Computed values

According to HSE06 ΔSCF on r2SCAN geometries, an In atom (with a share of the trapped electrons; neighbours O at 2.10, 2.19, 2.22 and 2.27 Å; nearest metal Ga at 2.71 Å; 1.64 Å from the defect) at an O vacancy holding one H (charge -1; as H on metal; the missing O was bonded to 1 In and 2 Ga; nearest metals Ga at 1.6 Å, In at 1.6 Å, Ga at 2.2 Å, In at 3.1 Å and Ga at 3.6 Å) in amorphous InGaZnO4 (cooled at 3 K/ps) (remark: not checked against measurements; a learned potential made the glass; metals trap two of the electrons, and in HSE06 such forms are almost never as stable as charge +1; without the cell's charged background, about 0.2 eV higher per unit of positive charge) has a XPS chemical shift ΔE$_b$ of the In 3d level relative to its mean in the defect-free film of -0.67 eV.